Simulation summary

HSE06 on r2SCAN geometries predicts that an O atom (bonded to 1 In and 4 Zn; 3.03 Å from the defect) at an O vacancy (charge 0; the missing O was bonded to 1 In and 3 Zn; nearest metals Zn at 1.5 Å, Zn at 2.0 Å, Zn at 2.4 Å, In at 2.5 Å and Zn at 3.1 Å) in In-Zn-O in the amorphous phase (In:Zn at. ratio 1:5) (remark: such values missed their lab check; a learned potential made the glass) has a nuclear quadrupole coupling constant C_Q of ¹⁷O of -4.24 MHz. HSE06 on r2SCAN geometries gives an O atom (bonded to 2 In and 2 Ga; 2.70 Å from the defect) at interstitial H (charge -1; as a hydroxyl; nearest metals Ga at 2.4 Å, Ga at 2.5 Å, In at 2.6 Å, Ga at 2.7 Å and In at 2.9 Å) in amorphous InGaZnO_x (In/Ga/Zn molar ratio 2/3/1) (remark: such values missed their lab check; a learned potential made the glass; it may ionize in a larger cell; metals trap two of the electrons, and in HSE06 such forms are almost never as stable as charge +1; the sign means little, as η is near 1) a nuclear quadrupole coupling constant C_Q of ¹⁷O of 3.25 MHz. LAK on r2SCAN geometries gives an O atom (bonded to 1 In and 3 Ga at 1.86 to 2.55 Å) in amorphous InGaZnO_x (In/Ga/Zn molar ratio 1/4/1) (defect-free, melt-quenched sample 5) (remark: such values missed their lab check; a learned potential made the glass) a nuclear quadrupole coupling constant C_Q of ¹⁷O of 3.69 MHz. HSE06 on r2SCAN geometries predicts that an O atom (bonded to 4 In; 3.09 Å from the defect) (the higher in coupling of 2 such) at an O vacancy holding two H (charge +2; as one H on metal and a hydroxyl; the missing O was bonded to 2 In and 1 Ga; nearest metals Ga at 1.8 Å, In at 2.0 Å, In at 2.3 Å, In at 3.2 Å and In at 3.5 Å) in amorphous InGaZnO_x (In/Ga/Zn molar ratio 10/1/1) (remark: such values missed their lab check; a learned potential made the glass) has a nuclear quadrupole coupling constant C_Q of ¹⁷O of 2.09 MHz. LAK on r2SCAN geometries gives an O atom (bonded to 3 In and 1 Zn; 2.92 Å from the defect) at an O vacancy (charge 0; the missing O was bonded to 4 Zn; nearest metals Zn at 1.2 Å, Zn at 1.5 Å, Zn at 2.6 Å, Zn at 3.0 Å and Zn at 3.0 Å) in In-Zn-O in the amorphous phase (In:Zn at. ratio 1:3) (remark: such values missed their lab check; a learned potential made the glass; it may ionize in a larger cell; includes a lasting rearrangement of the glass) a nuclear quadrupole coupling constant C_Q of ¹⁷O of 3.07 MHz. HSE06 on r2SCAN geometries predicts that an O atom (bonded to 3 In and 1 Zn; 2.61 Å from the defect) at an O vacancy (charge +2; the missing O was bonded to 2 In and 1 Zn; nearest metals Zn at 2.1 Å, In at 2.5 Å, In at 2.5 Å, Zn at 2.6 Å and In at 3.4 Å) in In-Zn-O in the amorphous phase (In:Zn at. ratio 5:1) (remark: such values missed their lab check; a learned potential made the glass) has a nuclear quadrupole coupling constant C_Q of ¹⁷O of 2.05 MHz. LAK on r2SCAN geometries predicts that an O atom (bonded to 4 In; 2.86 Å from the defect) at an O vacancy (charge 0; the missing O was bonded to 3 In and 1 Ga; nearest metals In at 1.5 Å, In at 2.4 Å, Ga at 2.5 Å, In at 2.6 Å and In at 2.8 Å) in In-Ga-O in the amorphous phase (In:Ga at. ratio 3:1) (remark: such values missed their lab check; a learned potential made the glass; it may ionize in a larger cell; includes a lasting rearrangement of the glass) has a nuclear quadrupole coupling constant C_Q of ¹⁷O of 2.80 MHz. LAK on r2SCAN geometries predicts that an O atom (bonded to 2 In and 1 Ga; to 3 In and 1 Ga without the defect; 2.42 Å from the defect) at an O vacancy holding two H (charge 0; as two H on metals; the missing O was bonded to 1 In, 2 Ga and 1 Zn; nearest metals Ga at 1.7 Å, Zn at 1.8 Å, In at 2.2 Å, Ga at 3.1 Å and In at 3.7 Å) in amorphous InGaZnO_x (In/Ga/Zn molar ratio 2/1/1) (remark: such values missed their lab check; a learned potential made the glass) has a nuclear quadrupole coupling constant C_Q of ¹⁷O of 5.69 MHz. LAK on r2SCAN geometries gives an O atom (bonded to 3 Ga at 1.87 to 1.94 Å) in Ga2O3 in the amorphous phase (defect-free, melt-quenched sample 6) (remark: such values missed their lab check; a learned potential made the glass) a nuclear quadrupole coupling constant C_Q of ¹⁷O of 6.01 MHz. r²SCAN gives an O atom (bonded to 1 In and 3 Zn; 2.95 Å from the defect) at an O vacancy (charge +2; the missing O was bonded to 4 Zn; nearest metals Zn at 2.1 Å, Zn at 2.6 Å, Zn at 2.8 Å, Zn at 2.9 Å and Ga at 3.5 Å) in amorphous In-Ga-Zn oxide (In:Ga:Zn = 1:3:6) (remark: such values missed their lab check; a learned potential made the glass) a nuclear quadrupole coupling constant C_Q of ¹⁷O of -2.30 MHz and an electric field gradient asymmetry parameter of 0.55. r²SCAN predicts that an O atom (bonded to 3 In and 1 Zn; 2.02 Å from the defect) at an O vacancy holding two H (charge +2; as one H on metal and a hydroxyl; the missing O was bonded to 3 In; nearest metals In at 2.1 Å, In at 2.1 Å, In at 2.2 Å, In at 3.0 Å and In at 3.5 Å) in amorphous InGaZnO_x (In/Ga/Zn molar ratio 4/1/1) (remark: such values missed their lab check; a learned potential made the glass; the structure isn't a minimum in HSE06; the sign means little, as η is near 1) has a nuclear quadrupole coupling constant C_Q of ¹⁷O of 1.96 MHz and an electric field gradient asymmetry parameter of 0.97. LAK on r2SCAN geometries predicts that an O atom (bonded to 1 In, 1 Ga and 1 Zn; 2.98 Å from the defect) at interstitial H (charge -1; as H on metal; nearest metals Ga at 1.7 Å, Zn at 1.7 Å, Zn at 2.7 Å, Ga at 3.3 Å and Ga at 3.3 Å) in amorphous InGaZnO4 (remark: such values missed their lab check; a learned potential made the glass; usually not the lowest form at this charge; includes a lasting rearrangement of the glass) has a nuclear quadrupole coupling constant C_Q of ¹⁷O of 4.55 MHz. LAK on r2SCAN geometries gives an O atom (bonded to 2 Ga and 1 Zn; 3.03 Å from the defect) at interstitial H (charge -1; as H on metal; nearest metals Zn at 1.8 Å, In at 1.9 Å, Ga at 2.6 Å, Ga at 3.0 Å and In at 3.0 Å) in amorphous In-Ga-Zn oxide (In:Ga:Zn = 3:2:1) (remark: such values missed their lab check; a learned potential made the glass; usually not the lowest form at this charge) a nuclear quadrupole coupling constant C_Q of ¹⁷O of 4.68 MHz. r²SCAN predicts that an O atom (neighbours Ga at 1.93 Å (which has 4 O), Ga at 1.93 Å (4 O), Zn at 2.00 Å (4 O), Zn at 2.05 Å (2 O); 2.86 Å from the defect) at an O vacancy with one H 2.2 Å away (charge -1; as H on metal; the missing O was bonded to 2 In and 1 Zn; the metals nearest to the vacant site are Zn at 1.7 Å, In at 2.0 Å, In at 2.4 Å, Zn at 2.9 Å and Ga at 3.5 Å) in amorphous InGaZnO_x (In/Ga/Zn molar ratio 2/1/2) (remark: such values missed their lab check; a learned potential made the glass; metals trap two of the electrons, and in HSE06 such forms are almost never as stable as charge +1) has a nuclear quadrupole coupling constant C_Q of ¹⁷O of 1.47 MHz and an electric field gradient asymmetry parameter of 0.82. HSE06 on r2SCAN geometries gives an O atom (bonded to 4 In; 3.07 Å from the defect) at an O vacancy (charge +2; the missing O was bonded to 2 In and 1 Ga; nearest metals In at 2.3 Å, In at 2.4 Å, Ga at 3.3 Å, In at 3.4 Å and In at 3.6 Å) in amorphous In-Ga oxide (In:Ga = 1:1) (remark: such values missed their lab check; a learned potential made the glass) a nuclear quadrupole coupling constant C_Q of ¹⁷O of -1.87 MHz. r²SCAN gives an O atom (bonded to 3 In; 3.64 Å from the defect) at an O vacancy holding one H (charge +1; as H on metal; the missing O was bonded to 2 In and 1 Ga; nearest metals In at 1.9 Å, Ga at 2.0 Å, In at 2.5 Å, In at 3.4 Å and In at 3.4 Å) in In-Ga-O in the amorphous phase (In:Ga at. ratio 2:1) (remark: such values missed their lab check; a learned potential made the glass) a nuclear quadrupole coupling constant C_Q of ¹⁷O of 5.45 MHz and an electric field gradient asymmetry parameter of 0.59. LAK on r2SCAN geometries gives an O atom (bonded to 1 In, 1 Ga and 1 Zn at 1.83 to 2.08 Å) in amorphous In-Ga-Zn oxide (In:Ga:Zn = 1:2:1) (defect-free, quenched sample 6) (remark: such values missed their lab check; a learned potential made the glass) a nuclear quadrupole coupling constant C_Q of ¹⁷O of 5.73 MHz. LAK on r2SCAN geometries gives an O atom (bonded to 3 Ga; 3.92 Å from the defect) at an O vacancy (charge +2; the missing O was bonded to 3 Ga; nearest metals Ga at 1.6 Å, Ga at 2.2 Å, Ga at 2.6 Å, Ga at 3.3 Å and Ga at 3.4 Å) in Ga-Zn-O in the amorphous phase (Ga:Zn at. ratio 5:1) (remark: such values missed their lab check; a learned potential made the glass; includes a lasting rearrangement of the glass) a nuclear quadrupole coupling constant C_Q of ¹⁷O of 4.35 MHz. LAK on r2SCAN geometries gives an O atom (bonded to 3 Ga; 1.75 Å from the defect) at an O vacancy holding two H (charge +2; as one H on metal and a hydroxyl; the missing O was bonded to 3 Ga; nearest metals Ga at 1.9 Å, Ga at 2.2 Å, Ga at 2.3 Å, In at 3.5 Å and Ga at 3.7 Å) in amorphous In-Ga oxide (In:Ga = 1:5) (remark: such values missed their lab check; a learned potential made the glass) a nuclear quadrupole coupling constant C_Q of ¹⁷O of 5.37 MHz. LAK on r2SCAN geometries gives an O atom (bonded to 1 Ga and 2 Zn; 3.03 Å from the defect) at interstitial H (charge -1; as H on metal; nearest metals Ga at 1.6 Å, Ga at 2.4 Å, Zn at 3.0 Å, Zn at 3.2 Å and Zn at 3.3 Å) in Ga-Zn-O in the amorphous phase (Ga:Zn at. ratio 1:2) (remark: such values missed their lab check; a learned potential made the glass; usually not the lowest form at this charge; includes a lasting rearrangement of the glass) a nuclear quadrupole coupling constant C_Q of ¹⁷O of 4.35 MHz. r2SCAN with semicore states gives an O atom (bonded to 3 In and 1 Zn at 1.94 to 2.23 Å) in amorphous In-Zn oxide (In:Zn = 2:1) (defect-free, quenched sample 5) (remark: such values missed their lab check; a learned potential made the glass) a nuclear quadrupole coupling constant C_Q of ¹⁷O of -1.52 MHz. LAK on r2SCAN geometries gives an O atom (bonded to 1 Ga and 3 Zn; 2.89 Å from the defect) at interstitial H (charge -1; as H on metal; nearest metals Zn at 1.7 Å, Zn at 2.0 Å, Zn at 2.4 Å, Zn at 2.5 Å and Zn at 2.9 Å) in Ga-Zn-O in the amorphous phase (Ga:Zn at. ratio 1:5) (remark: such values missed their lab check; a learned potential made the glass; usually not the lowest form at this charge) a nuclear quadrupole coupling constant C_Q of ¹⁷O of 3.03 MHz. r2SCAN with semicore states gives an O atom (bonded to 2 Ga and 1 Zn at 1.86 to 1.97 Å) in Ga-Zn-O in the amorphous phase (Ga:Zn at. ratio 2:1) (defect-free, melt-quenched sample 3) (remark: such values missed their lab check; a learned potential made the glass) a nuclear quadrupole coupling constant C_Q of ¹⁷O of -4.75 MHz. r2SCAN with semicore states predicts that an O atom (bonded to 2 In and 1 Zn at 2.03 to 2.13 Å) in In-Zn-O in the amorphous phase (In:Zn at. ratio 1:2) (defect-free, melt-quenched sample 6) (remark: such values missed their lab check; a learned potential made the glass) has a nuclear quadrupole coupling constant C_Q of ¹⁷O of -4.04 MHz. r2SCAN with semicore states predicts that an O atom (bonded to 4 In at 2.14 to 2.39 Å) in In2O3 in the amorphous phase (defect-free, melt-quenched sample 5) (remark: such values missed their lab check; a learned potential made the glass) has a nuclear quadrupole coupling constant C_Q of ¹⁷O of 2.45 MHz. HSE06 on r2SCAN geometries gives an O atom (bonded to 1 In and 2 Ga; 2.94 Å from the defect) at an O vacancy holding one H (charge +1; as H on metal; the missing O was bonded to 2 In, 1 Ga and 1 Zn; nearest metals Ga at 1.8 Å, Zn at 2.3 Å, In at 2.6 Å, In at 2.9 Å and In at 3.1 Å) in amorphous In-Ga-Zn oxide (In:Ga:Zn = 3:1:1) (remark: such values missed their lab check; a learned potential made the glass) a nuclear quadrupole coupling constant C_Q of ¹⁷O of 5.28 MHz. LAK on r2SCAN geometries gives an O atom (bonded to 3 Ga; 3.36 Å from the defect) at an O vacancy holding one H (charge +1; as H on metal; the missing O was bonded to 3 In and 1 Ga; nearest metals Ga at 1.9 Å, In at 2.1 Å, In at 2.3 Å, In at 2.7 Å and In at 3.6 Å) in In-Ga-O in the amorphous phase (In:Ga at. ratio 1:2) (remark: such values missed their lab check; a learned potential made the glass) a nuclear quadrupole coupling constant C_Q of ¹⁷O of 4.46 MHz. r²SCAN gives an O atom (bonded to 1 In and 3 Zn; to 1 In and 2 Zn without the defect; 2.70 Å from the defect) at interstitial H (charge -1; as a hydroxyl; nearest metals Ga at 2.3 Å, Zn at 2.4 Å, Zn at 2.7 Å, In at 2.8 Å and Ga at 2.8 Å) in amorphous InGaZnO_x (In/Ga/Zn molar ratio 1/3/2) (remark: such values missed their lab check; a learned potential made the glass; metals trap two of the electrons, and in HSE06 such forms are almost never as stable as charge +1; includes a lasting rearrangement of the glass) a nuclear quadrupole coupling constant C_Q of ¹⁷O of -1.83 MHz and an electric field gradient asymmetry parameter of 0.73. HSE06 on r2SCAN geometries gives an O atom (bonded to 1 Ga and 2 Zn; 3.23 Å from the defect) at interstitial H (charge -1; as H on metal; nearest metals Zn at 1.7 Å, Ga at 1.8 Å, Zn at 3.1 Å, Zn at 3.2 Å and Ga at 3.2 Å) in Ga-Zn-O in the amorphous phase (Ga:Zn at. ratio 1:1) (remark: such values missed their lab check; a learned potential made the glass; usually not the lowest form at this charge) a nuclear quadrupole coupling constant C_Q of ¹⁷O of 5.56 MHz. r²SCAN predicts that an O atom (bonded to 3 In and 1 Zn; 3.44 Å from the defect) at an O vacancy (charge +2; the missing O was bonded to 4 In; nearest metals In at 2.2 Å, In at 2.3 Å, In at 2.4 Å, In at 2.8 Å and Zn at 3.2 Å) in In-Zn-O in the amorphous phase (In:Zn at. ratio 1:1) (remark: such values missed their lab check; a learned potential made the glass; the sign means little, as η is near 1) has a nuclear quadrupole coupling constant C_Q of ¹⁷O of 2.00 MHz and an electric field gradient asymmetry parameter of 0.98.